LAK on r2SCAN geometries run on low-density amorphous InGaZnO4 (5.53 g/cm³), Ga atom (bonded to 4 O; 2.00 Å from the defect) at an O vacancy (charge +2; the missing O was bonded to 1 In, 1 Ga and 1 Zn; nearest metals Ga at 2.0 Å, Zn at 2.1 Å, In at 2.3 Å, Ga at 2.6 Å and Ga at 3.3 Å) (remark: such values missed their lab check; a learned potential made the glass; includes a lasting rearrangement of the glass) finished: C_Q (e²qQ/h) of ⁷¹Ga = -14.8 MHz